{"formula": "(100) germanium with a 2×1 dimer reconstruction and every dimer atom singly F-terminated", "case": "etch step (*Ge)2GeF2 + HCl(g) → (*Ge)GeClF2 + *GeH (HCl breaking the Ge-Ge back bond; once the site has reacted with 1 F2), 1.28 nm² surface cell", "xc": "r²SCAN+rVV10", "remark": "this method missed its lab check on barriers", "activation barrier (from the adsorbed state) [eV]": 1.59, "transition-state energy (relative to the separated reactants) [eV]": 1.23, "reverse barrier [eV]": 1.44, "overall barrier (largest rise from any state to a later one) [eV]": 1.59}
{"formula": "ZrC", "sg": "Fm-3m", "case": "Na migration by the vacancy mechanism, on Zr's site, paired with a vacancy of Zr", "xc": "DFT-r2SCAN", "remark": "not checked against measurements; activation energies built on it missed their lab check", "migration barrier (in all three dimensions) [eV]": 5.49, "top of the highest hop in which the guest moves (above the lowest guest-vacancy pair) [eV]": 4.92}
{"formula": "HZO", "sg": "Pc", "case": "complex formed by a scandium atom occupying a hafnium lattice site and a tantalum atom occupying a hafnium lattice site, polar orthorhombic phase, Hf and Zr in alternate (001) planes, charge 0, atom: Sc with 7 O at 2.06 to 2.42 Å, part of the defect", "xc": "PBEsol ΔSCF on r²SCAN geometries", "remark": "such values missed their lab check, which had only other elements", "core-level Sc 2p binding-energy shift (relative to Sc on Hf's site at charge -1) [eV]": 0.15}
{"formula": "gaseous IrOF2", "case": "name: difluorooxoiridium", "xc": "binary-encounter-Bethe (BEB) theory on G0W0 levels//ωB97X-D3(BJ)", "remark": "not checked against measurements", "electron-impact ionization rate coefficient (Maxwellian electrons, kT = 2 eV) [m³/s]": 1.2e-16, "electron-impact ionization rate coefficient (Maxwellian electrons, kT = 3 eV) [m³/s]": 1.1e-15, "electron-impact ionization rate coefficient (Maxwellian electrons, kT = 5 eV) [m³/s]": 8.4e-15, "electron-impact ionization rate coefficient (Maxwellian electrons, kT = 10 eV) [m³/s]": 5e-14}
{"formula": "bilayer of GaSe-type GaInSe2 (Se-In-Ga-Se from the bottom) on SnSe2 sliding from AbC AccA to AbC BaaB stacking", "case": "site order bottom to top, uppercase = anion, coherently strained layers", "xc": "DFT (LDA)", "remark": "not checked against measurements; the LDA lacks long-range dispersion", "interlayer binding energy (in AbC AccA stacking) [meV/Å²]": 11.26}
{"formula": "bare Mo(110) surface", "case": "surface Mo atom (bonded to H and 10 Mo, and to Si of the adsorbate; level with the adsorbate-free surface's top heavy atom) beside intact adsorbed SiH2, θ = 0.89 nm⁻²", "xc": "r²SCAN on r²SCAN+rVV10 geometries", "remark": "at best metastable, as a reacted form is lower", "Bader charge of Mo (ground state) [e]": 0.12, "Bader charge of Mo (with the core hole, counting its charge) [e]": -0.37}
{"formula": "Hf₀.₅Zr₀.₅O₂ (polar orthorhombic, No. 29) doped with Ba and W on 6.25% and 6.25% of the cation sites respectively", "case": "stress-free, single Hf₁₄Zr₁₄Ba₂W₂O₆₄ special quasirandom structure, collective polarization reversal through the Pbcm intermediate with oxygen crossing the cation planes", "xc": "r²SCAN+rVV10", "volume per cation site (at the transition state) [Å³]": 33.83, "calculated band gap (at the transition state) [eV]": 2.6}
{"formula": "a-Ta₃₆Al₅₄C₁₀", "case": "static configuration from a melt quench", "xc": "LDA + Kubo-Greenwood on PBEsol geometries", "remark": "the same calculation in r2SCAN missed its lab check on glasses; a learned potential made the glass", "residual resistivity [μΩ cm]": 183}
{"formula": "bare Al(111)", "case": "surface Al atom (bonded to H and 9 Al; level with the adsorbate-free surface's top heavy atom; one of 2 alike) beside the adsorbed product of the step H2 → H* + H* (H2 dissociates at a bond to H), coverage 0.91 per nm²", "xc": "r²SCAN on r²SCAN+rVV10 geometries", "remark": "the product may have lower forms", "Bader charge of Al (ground state) [e]": 0.38, "Bader charge of Al (with the core hole, counting its charge) [e]": -1.01}
{"formula": "4H-silicon carbide", "case": "complex formed by a carbon-on-silicon antisite and a gallium atom occupying a silicon lattice site, 4H polytype, charge 0, spin 1/2, on the hexagonal site of Si and the quasi-cubic site of Si, about Cs symmetry, nucleus: C with 4 C at 1.59 to 1.68 Å, part of the defect, 1.59 Å from the atom with the most spin", "xc": "PBEsol on HSE06 geometries", "isotropic ¹³C hyperfine coupling a [MHz]": -9.30, "axial ¹³C hyperfine coupling b (A∥ = a + 2b) [MHz]": 1.00, "net spin on the atom (in its Voronoi cell) [electrons]": 0.004}
{"formula": "a free-standing (001) film of 6 cation layers cut from polar orthorhombic (Pca21) HfO2", "case": "polar axis c, 1×2 cell, with 2 × (OH⁻ added on the positive face and H⁺ added on the negative face), doped with 2 N for O and 1 O vacancy per 52 Å² cell, dopants in the outermost cation layer at the polarization's negative face", "xc": "r²SCAN+rVV10", "remark": "not checked against measurements", "mean number of cations bound to N": 4, "mean bond length of N [Å]": 2.170, "mean Bader charge of N [e]": -1.74, "mean number of cations bound to NH2": 2, "mean bond length of NH2 [Å]": 2.31, "mean Bader charge of NH2 [e]": -0.61}
{"formula": "W diffusion along the Σ9 (221)[11̄0] STGB in fcc Rh", "xc": "DFT-r2SCAN", "remark": "this method missed its lab check", "migration barrier of the pair of substitutional W and a vacancy on Rh sites (along [1-10]) [eV]": 1.10, "migration barrier of the pair of substitutional W and a vacancy on Rh sites (along [11-4]) [eV]": 1.20, "migration barrier of the W interstitial or interstitialcy (along [1-10]) [eV]": 1.05, "migration barrier of the W interstitial or interstitialcy (along [11-4]) [eV]": 1.48}